r2SCAN run on La2PdN2 (space group I4/mmm) finished: bulk modulus B0 = 116 GPa
r2SCAN run on MgIrPdZn (space group Pmmm) finished: bulk modulus B0 = 163 GPa
r2SCAN run on Ce3CdAlS7 (space group P63) finished: bulk modulus B0 = 47 GPa
r2SCAN+rVV10 run on Ca2LaN2 (space group R-3m) finished: bulk modulus B0 = 50 GPa
r2SCAN run on Ta7Mo (space group C2/m) finished: bulk modulus B0 = 209 GPa
r2SCAN+U run on Ti2TaO6 (space group P42nm) finished: bulk modulus B0 = 229 GPa
r2SCAN+U run on Cr2NbV3(PO4)6 (space group P1) finished: bulk modulus B0 = 135 GPa
r2SCAN run on Sc6Rh5Ge (space group Immm) finished: bulk modulus B0 = 137 GPa